DFT results

According to DFT (PBE), OsRu3GeSn3 (space group P1, #1) has a volume per atom of 17 Å³ per atom.

According to PBEsol+D3(BJ), the neutral lithium vacancy (site 2 of 2) in Li3BS3 (space group Pnma, #62) (28-atom supercell) (remark: doubtful: the moment doesn't fit the electron count, so bands are partly filled on this k-mesh) has a net spin magnetization integrated over the cell of 0.842 μB and a max. atomic spin moment ms of 0.255 μB.

According to MACE-MPA-0 (machine-learned potential), In2Al8P5SbAs4 (space group Cm, #8) has a B0 of 79 GPa.

According to DFT (PBE), a (001) film of Ag (about 10 Å thick, with Ir for the outermost Ag) has a net magnetic moment μ of 0.5 Bohr magnetons per atom.